Calculated properties

Sc₃NiGa₃Si₂ (space group P-62m)
functional: GGA-PBEsol
formation enthalpy: -0.74 eV/atom

Sc₂GaAlN₄ (space group P4/mmm)
functional: GGA-PBEsol
formation enthalpy: -1.30 eV/atom

tantalum nitride (space group P-62m)
functional: PET-OMat-S (machine-learned potential)
formation enthalpy: -1.19 eV/atom
experiment: TaN (phase not stated): formation enthalpy -252.3 kJ/mol, or -1.307 eV/atom (298 K)

NbMo₄Pt₂Al (space group P-4m2)
functional: vdW-DF-cx
remark: doubtful: it includes the strain energy of another functional's geometry
formation enthalpy: -0.22 eV/atom

Pt₂AgSn (space group Fm-3m)
functional: r2SCAN meta-GGA
formation enthalpy: -0.24 eV/atom

VTiGe (space group P-62m)
functional: r2SCAN meta-GGA
formation enthalpy: -0.40 eV/atom

CsRbSe (space group P4/nmm)
functional: MS-B86bl
formation enthalpy: -1.05 eV/atom

MgMnAu₃Sn (space group R3m)
functional: GGA-PBEsol
remark: not the ground state
formation enthalpy: -0.08 eV/atom

Pb₄SnTe₅ (space group R-3m)
functional: rev-vdW-DF2
formation enthalpy: -0.40 eV/atom

MgCd₂Zn₃S₆ (space group P3m1)
functional: DFT-LDA
formation enthalpy: -0.90 eV/atom

PtRh2Zn (space group Cmmm)
functional: vdW-DF2
formation enthalpy: -0.23 eV/atom

Rb₂MgZnF₆ (space group Fm-3m)
functional: PET-MAD-S 1.6 (machine-learned potential)
formation enthalpy: -3.20 eV/atom

Mo4SSe5Te2 (space group Pm)
functional: DFT-LDA
remark: doubtful: it includes the strain energy of another functional's geometry
formation enthalpy: -0.64 eV/atom

YRhPtZn (space group F-43m)
functional: r2SCAN meta-GGA
formation enthalpy: -0.78 eV/atom

RbInSbH (space group P3m1)
functional: WC
formation enthalpy: -0.27 eV/atom

MgScSe₂ (space group P4/mmm)
functional: PET-OMat-S (machine-learned potential)
formation enthalpy: -1.35 eV/atom

BaAg₂Te₂ (space group P-3m1)
functional: MS2
formation enthalpy: -0.77 eV/atom

SrRh₂As₂ (space group P3₂21)
functional: r2SCAN meta-GGA
formation enthalpy: -0.90 eV/atom

WPt₃ (space group P4/mmm)
functional: PET-OMAD-S (machine-learned potential)
formation enthalpy: -0.24 eV/atom

KAgAcScSe₄ (space group P2/m)
functional: r2SCAN meta-GGA
formation enthalpy: -1.61 eV/atom

tantalum digermanide (space group P4/nmm)
functional: vdW-DF3-opt2
formation enthalpy: -0.15 eV/atom

Au6Zn2Cu (space group P-1)
functional: r2SCAN meta-GGA
formation enthalpy: -0.14 eV/atom

ZrAu3 (space group P63/mmc)
functional: r2SCAN-L
formation enthalpy: -0.39 eV/atom

zinc pyroarsenate (space group C2/c)
functional: r2SCAN meta-GGA
formation enthalpy: -1.48 eV/atom